Formula; Symmetry; Method; Magnetization M [μ_B/atom]
LuYO4; Cm; HSE06; 0.00
Ca4Ta6O19; I23; r²SCAN+rVV10; 0.00
AlLa5Si2O13; P2_1/m; r2SCAN; 0.00
Zn5Au5Sr2; Cmmm; r2SCAN; 0.00
In3Cu2; P-3m1; PBEsol; 0.00
Mn3Co2O8; Pmn2_1; r2SCAN; 0.23
Cd2SeS; I-42d; r²SCAN+rVV10; 0.00
Cu2SrAs2; I4/mmm; r²SCAN+rVV10; 0.00